Simulation summary

MACE-MPA-0 (machine-learned potential) run on CrNi₃ in P6₃/mmc, No. 194 (remark: not the ground state) finished: bulk modulus B0 = 193 GPa
PBEsol run on Ga₄AlP₃As₂ in Imm2, No. 44 finished: bulk modulus B0 = 79 GPa
PET-OMAD-S (machine-learned potential) run on NbMoPtAl5 in Pmm2 finished: bulk modulus B0 = 146 GPa
r2SCAN run on MgCo2B2 in I4/mmm finished: bulk modulus B0 = 193 GPa
PET-OMat-S (machine-learned potential) run on Ba₃PbS₄ in P4/mmm, No. 123 finished: bulk modulus B0 = 43 GPa
HSE06 run on MgZn3C4N8 in R-3m finished: bulk modulus B0 = 115 GPa
HSE06 run on TaIr₃ in Pmmn, No. 59 finished: bulk modulus B0 = 359 GPa
PET-OMat-S (machine-learned potential) run on Rh₂Co in C2/m, No. 12 finished: bulk modulus B0 = 165 GPa